Simulation summary

AlCo8NbTi2 (Fmmm) by PBEsol (remark: doubtful: the average over energy may be far from the value at the Fermi level itself, and can even change the other way) → average DOS within approximately ±0.4 eV of the Fermi level 1.051 states/eV per atom
CsBH4 (F-43m), (001) surface plane, t_film = 7.2 Å by HSE06 → surface energy σ 0.1 J m-2
RbFr4Br5 (Immm), (100) surface plane, t_film = 5.1 Å by HSE06 → surface energy σ 0.1 J m-2
NiSrSi (P213), (001) surface plane, t_film = 9.4 Å by HSEsol (remark: doubtful: it includes the strain energy of another functional's geometry) → surface energy σ 1.3 J m-2
CoNi4Pd (P4/mmm) by PBEsol → net spin moment 0.7 μB/atom
Ga5As3Te3 (Pmm2) by PBEsol → average DOS within approximately ±0.4 eV of the Fermi level 0.077 states/eV per atom
Pt3GeBi5 (P31m), (10-10) surface plane, t_film = 5.7 Å by HSE06 (remark: doubtful: it includes the strain energy of another functional's geometry) → surface energy σ 0.7 J m-2
MnFe4B2P (Fmmm), Cl substituting for P, 1 in 4 by HSE06 (remark: doubtful: it includes the strain energy of another functional's geometry) → substitutional energy 3.7 eV
H2Cd2O3, neutral oxygen monovacancy (6-fold site) in a sheet, cell size N_atoms = 28 by r2SCAN → height difference Δz between the highest and lowest atoms 6.845 angstrom, mean outward relaxation of the nearest neighbours around the defect -0.031 angstrom, maximum change in position of a host atom 0.059 angstrom
Y3Sb (P1), neutral interstitial hydrogen, cell size N_atoms = 32 by PBEsol → maximum change in position of a host atom 0.099 angstrom
CrS2 (R3m), sheet, 3L by LDA → directionally averaged hole effective mass (harmonic mean) 2.045 m0
rhombohedral TiBaO3 by HSE06 → cell parameter a 5.664 angstrom, cell length c 6.984 angstrom, volumetric mass density 5.987 g cm⁻³, mean nearest-neighbour (NN) spacing 2.037 angstrom, average distance from Ba to its 12 nearest neighbors 2.841 angstrom [observed: a = 5.656, c = 6.951 Å (rhombohedral, hexagonal axes); TiBaO3 (tetragonal, P4mm): density = 6.06 g/cm³ (single crystal, 299 K)]
AlInSc2N4 (P4/mmm), neutral indium monovacancy, cell size N_atoms = 32 by r2SCAN → mean outward relaxation of the nearest neighbours around the defect 0.101 angstrom, maximum change in position of a host atom 0.106 angstrom
NiHfGe2 (Pmn21), (100) surface plane, t_film = 7.8 Å by LDA (remark: doubtful: it includes the strain energy of another functional's geometry) → surface energy σ 1.6 J m-2
MgGeSb2 (P3m1), (11-20) surface plane, t_film = 8.9 Å by PBEsol → surface energy σ 0.3 J m-2
Hf4Zr3N8 (C2/m), W substituting for Zr (site 2 of 2), 1 in 6 by r2SCAN+D3(BJ) → average DOS within approximately ±0.4 eV of the Fermi level 0.237 states/eV per atom
CrScNa2Se4 (P2/m), neutral sodium monovacancy (site 2 of 2), cell size N_atoms = 32 by SOGGA11 (remark: doubtful: the moment doesn't fit the electron count, so bands are partly filled on this k-mesh) → net magnetic moment of the simulation cell (spin only) 11.28 μB, largest atomic spin magnetic moment 2.867 μB
Ir2HfY (P4/mmm), (110) surface plane, t_film = 4.5 Å by LDA (remark: doubtful: it includes the strain energy of another functional's geometry) → surface energy σ 1.8 J m-2
AcLi2BS4 (I-42m) by PET-MAD-S 1.6 (machine-learned potential) → isotropic shear modulus μ (Hill approximation) 36.50 GPa, VRH-averaged elastic modulus E 91.98 GPa, elastic stiffness c11 115.1 GPa, elastic stiffness c12 33.14 GPa, elastic stiffness c13 44.20 GPa, elastic stiffness c33 101.3 GPa
GaZn2Au2Sc (P-3m1), (10-10) surface plane, t_film = 11.6 Å by PBEsol → surface energy σ 1.2 J m-2
BaSe2O5 (C2/c) by rVV10 → lowest zone-centre optic mode frequency (negative when imaginary) 36.48 cm^-1
SnAuSbTe3 (P21/m), (010) surface plane, t_film = 8.6 Å by HSE06 → E_vac − E_VBM 5.0 eV
Cu2Rh7Sr3 (C2/m), neutral copper monovacancy, cell size N_atoms = 36 by r2SCAN → mean outward relaxation of the nearest neighbours around the defect -0.011 angstrom, maximum change in position of a host atom 0.107 angstrom
Fr2HCl (R-3m) by r2SCAN+SOC (remark: doubtful: it includes the strain energy of another functional's geometry) → E_form -1.2 eV atom⁻¹